Simulation summary

1. AlPS [Pnma]: r2SCAN meta-GGA net magnetic moment 0.00 μB/atom
2. aluminum iridium chloride AlIrCl6 [C2]: r²SCAN+rVV10 net magnetic moment 0.00 μB/atom
3. Rb2Na4Ba6Sr3Te12 [P-3m1]: rev-vdW-DF2 net magnetic moment 0.00 μB/atom
4. RbInO2 [C2/c]: r2SCAN meta-GGA net magnetic moment 0.00 μB/atom
5. intermetallic SrCoAl4 [P6/mmm]: r2SCAN meta-GGA net magnetic moment 0.00 μB/atom
6. Rb6CuZnNb3Te12 [P-1]: r²SCAN+rVV10 net magnetic moment 0.00 μB/atom
7. CsGdO2 [P63/mmc]: r²SCANh net magnetic moment 0.00 μB/atom
8. potassium scandium hydride K3Sc2H9 [P63/m]: r2SCAN meta-GGA net magnetic moment 0.00 μB/atom
9. barium holmium copper sulfide BaHoCuS3 [Cmcm]: HSE06 hybrid DFT (remark: 4f moments left out) net magnetic moment 0.00 μB/atom
10. bismuth iridium oxide Bi2IrO6 [P42/mnm]: r2SCAN meta-GGA net magnetic moment 0.00 μB/atom
11. lead zirconium technetium oxide Pb2ZrTcO6 [P21/c]: r2SCAN meta-GGA net magnetic moment 0.00 μB/atom
12. radium hafnium nitride RaHfN2 [P4/nmm]: r2SCAN meta-GGA net magnetic moment 0.00 μB/atom
13. Y7AlSi8O28 [P2]: PBE0 net magnetic moment 0.00 μB/atom
14. Li4NiFeSc4O10 [C2/c]: r²SCAN+U (remark: the magnetic order is undecided) net magnetic moment 0.00 μB/atom
15. Sc2Be24C9N6 [P-31m]: r2SCAN meta-GGA net magnetic moment 0.00 μB/atom
16. silver magnesium indium telluride AgMg2InTe4 [I-42m]: r²SCAN+rVV10 net magnetic moment 0.00 μB/atom
17. NaLaS2 [C2/m]: r2SCAN meta-GGA net magnetic moment 0.00 μB/atom
18. Mg9Sb2AsN3 [P-3m1]: r²SCAN+rVV10 net magnetic moment 0.00 μB/atom
19. tantalum nitride Ta2N [P-3m1]: r2SCAN meta-GGA net magnetic moment 0.00 μB/atom
20. ThV2O7 [Pmmn]: r²SCAN+U net magnetic moment 0.00 μB/atom
21. magnesium titanium selenide Mg2Ti3Se8 [P213]: r²SCAN+rVV10 net magnetic moment 0.00 μB/atom
22. Cu16CdGa6ZrB8S32 [I-4]: r²SCANh net magnetic moment 0.00 μB/atom
23. lithium calcium tin telluride Li2Ca2Sn2Te5 [P-3m1]: r2SCAN meta-GGA net magnetic moment 0.00 μB/atom
24. Ba4AsTe2Br [Cmmm]: r²SCAN+rVV10 net magnetic moment 0.00 μB/atom